Simulation summary

ordered In₀.₂Ga₀.₄Al₀.₄P [#119] was studied in r2SCAN+rVV10, where its mean electron effective mass equals 0.32 m_e.

C₆H₉InF₃NO [#14] was studied in optPBE-vdW (remark: doubtful), where its mean electron effective mass equals 6.69 m_e.

CFN [#44] was studied in rVV10, where its mean electron effective mass equals 0.78 m_e.

Al₂TeSe₄ [#12] (lattice parameters set to Ga₂TeSe₄ values) was studied in r2SCAN+D3(BJ), where its mean electron effective mass equals 0.30 m_e.

Within DFT-PBEsol, ordered Ge₁.₅Si₁.₅N₄ [#146] (ε = +3% along [0001], all other strain components zero) is found to have a mean electron effective mass of 0.31 m_e.

Within DFT-PBEsol, wurtzite GaAs is found to have a mean electron effective mass of 0.03 m_e. When GaAs (phase not stated) is measured, the electron mass is 0.067 m_e (Γ minimum).

Within SCAN, AgTaO3 [C2/m] is found to have a mean electron effective mass of 0.52 m_e.

3R-InAgO₂ (ε_biax = -3% in the (11-20) plane) was studied in GLLB-SC, where its mean electron effective mass equals 0.36 m_e.